DFT (LDA) predicts that ordered KBr<sub>0.8</sub>I<sub>0.2</sub> in C2/m has a calculated E<sub>g</sub> (direct) of 3.542 eV. DFT (PBEsol) predicts that Cd<sub>2</sub>HfZrN<sub>4</sub> in P2/m (remark: doubtful) has an electron effective mass of 0.82 mₑ. GFN1-xTB (tight binding) gives ZrTi2SnS8 in C2/m (+4.5% shear strain between [010] and [001]) a density of states within about 0.4 eV of the Fermi energy of 0.507 states/eV per atom, a strain energy of 1.847 meV per atom and a τ<sub>shear</sub> of 0.641 GPa. DFT (PBEsol) predicts that FrLiHgTe2 in I-4m2 has an elastic stiffness constant C<sub>13</sub> of 13.90 GPa, an elastic stiffness constant C<sub>33</sub> of 28.47 GPa, an elastic stiffness constant C<sub>44</sub> of 12.61 GPa, a median optical transition energy E<sub>med</sub> of 3.791 eV, a Poisson's ratio (Voigt–Reuss–Hill average) of 0.255 and a longitudinal acoustic velocity (polycrystalline average) of 2.336 km/s. PET-OMat-S (machine-learned potential) predicts that La<sub>3</sub>Cu<sub>7</sub>Pd<sub>2</sub> in R-3m has a bulk modulus B of 89 GPa. r2SCAN+D3(BJ) gives C<sub>6</sub>H<sub>2</sub>B<sub>2</sub>Cl<sub>2</sub>Se<sub>4</sub> in P-1 ((001) in-plane biaxial strain of -3%, no out-of-plane cell relaxation) an electron effective mass of 1.11 mₑ. HISS gives Lu<sub>3</sub>Bi<sub>3</sub>Al<sub>2</sub>N in Fmm2 (constrained to the Lu<sub>3</sub>Sc<sub>3</sub>Al<sub>2</sub>N lattice) a calculated bandgap energy of 0.00 eV. rVV10 predicts that C<sub>7</sub>H<sub>10</sub>O<sub>5</sub> in P2<sub>1</sub> (pressure: 2 GPa) (remark: without LO-TO splitting) has an ω<sub>max</sub>(Γ) of 3140 1/cm. DFT (PBEsol) gives Al<sub>6</sub>N<sub>3</sub>As<sub>2</sub>Sb in Cm a volume of 16.3 A^3/atom. BEEF-vdW predicts that CuIn<sub>3</sub>As<sub>2</sub>S<sub>2</sub> in P-4m2 has a bulk modulus B of 51 GPa. Experiment gives unstrained VO2 (P21/c) a band gap of 0.7 eV (300 K). PBEsol+SOC gives rutile VO<sub>2</sub> in P4<sub>2</sub>/mnm (sheared by +1.12% between the [110] and [001] axes) a calculated bandgap energy of 0.00 eV. DFT (PBEsol) gives HfGe<sub>3</sub>O<sub>8</sub> in Cc a volume of 10.0 A^3/atom. hybrid DFT (HSE06) predicts that Ba<sub>6</sub>SnO<sub>8</sub> in Fm-3m (biaxial ε<sub>∥</sub> = -1.5%, (001) plane) has a volume of 20.3 A^3/atom. MN15 gives MgBeSi2As4 in I-4 (-3% biaxial strain in the (001) plane) a volume of 20.2 A^3/atom. DFT (r2SCAN) gives YCu<sub>2</sub>GeP in I4mm a density of states within about 0.2 eV of the Fermi energy of 0.426 states/eV per atom. PET-OMAD-S (machine-learned potential) gives Y<sub>2</sub>Pd<sub>3</sub>ZnSi<sub>4</sub> in P-4m2 a bulk modulus B of 126 GPa.